When Sr2SnBi2 (space group Cmc2_1, orthorhombic) is calculated with r2SCAN0, the calculated Eg^dir is 1.082 eV. When BaSrCa2O2Te2 (space group P3m1, trigonal) is calculated with MACE-MPA-0 (machine-learned potential), the C44 is 22.43 GPa, the Poisson's ratio (Hill) is 0.314, the isotropic aggregate VP is 3.674 km s⁻¹, the polycrystalline transverse sound velocity is 1.913 km s⁻¹ and the Debye characteristic temperature from elastic data is 204.6 K. We ran TASK on MgNiO2 (space group Pmmm, orthorhombic) (-4.5% [001] uniaxial strain, lateral dimensions fixed) and found that its largest single-site spin moment (m_max) is 1.527 μ_B. We ran HSE06 on HgSc2SeTe3 (space group P1, triclinic) and found that its calculated E_gap is 1.72 eV. When L12 FeCu3 (space group Pm-3m) is calculated with WC (remark: not the ground state), the softest optical mode frequency at q = 0 (negative if unstable) is 169.9 cm⁻¹. We ran HSE06 on Sc2O (space group P6_3mc, hexagonal) and found that its volume is 15.5 A^3/atom. We ran r²SCAN on WAlS4 (space group Cmmm, orthorhombic) (+3.6% shear deformation between [100] and [001]) and found that its density of states N(E) averaged over approximately EF ± 0.2 eV is 0.572 states/eV per atom, its strain energy per atom is 5.276 meV per atom and its shear stress τ is 2.458 GPa. When TlPF6 (space group R-3m) (-0.8% biaxial strain in the (0001) plane) is calculated with LDA, the strain energy per atom is 0.514 meV per atom and the ⟨σ∥⟩ (tension positive) is -0.615 GPa.